{"formula": "ZrCu2Al4", "sg": "P2_1/m, #11", "xc": "r²SCAN", "σ_abs/V for a small spherical nanoparticle in water at λ = 400–700 nm [μm²/μm³]": 8.8, "σ_abs/V for a small spherical nanoparticle in water at λ = 700–1350 nm [μm²/μm³]": 3.8}
{"formula": "C8H20AlN3", "sg": "P-1, #2", "xc": "r2SCAN+rVV10 shifted to the HSE06 gap", "refractive index approximately perpendicular to (001) at a wavelength of 589 nm": 1.63, "index of refraction at 7° to the b-axis for a wavelength of 589 nm": 1.63, "principal refractive index at 589 nm (21° from a)": 1.64}
{"formula": "Li2CoMn(PO4)2", "sg": "P2_1/m, #11", "xc": "HSE06", "calculated E_gap [eV]": 4.40}
{"formula": "KIn4Br5", "sg": "I4/m, #87", "xc": "r2SCAN+SOC", "valence-band spin-splitting energy [meV]": 0.00, "VB spin-splitting coefficient α [eV Å]": 0.00, "spin-splitting energy ΔE (CB) [meV]": 0.00, "spin-splitting strength α in the conduction band [eV Å]": 0.00}
{"formula": "Ca2PdCu2", "sg": "Immm, #71", "xc": "r²SCAN", "Im ε_inter at ħω = 0.5 eV": 34, "Im ε_inter at ħω = 0.75 eV": 34, "Im ε_inter at ħω = 1 eV": 24, "Im ε_inter at ħω = 1.25 eV": 20, "Im ε_inter at ħω = 1.5 eV": 14, "Im ε_inter at ħω = 2 eV": 7.9}
{"formula": "β-hafnium nitride bromide", "sg": "R-3m, #166", "xc": "r2SCAN+rVV10", "energy offset between the first and second valence bands [eV]": 0.70}
{"formula": "CeCu6O8Br", "sg": "Fm-3m, #225", "xc": "r²SCAN", "partial DOS of Ce 5d states at EF per eV and Ce atom": 0.007, "partial DOS of Ce 4f states at EF per eV and Ce atom": 0.014, "partial DOS of Cu 3d states at EF per eV and Cu atom": 0.10, "partial DOS of O 2p states at EF per eV and O atom": 0.091, "partial DOS of Br 4p states at EF per eV and Br atom": 0.008}
{"formula": "PbMnPtO6", "sg": "P-31c", "xc": "r²SCAN", "first-neighbor distance r(Mn–O) [angstrom]": 1.89, "first-neighbor distance r(Pt–O) [angstrom]": 1.99, "first-neighbor distance r(Pb–O) [angstrom]": 2.22}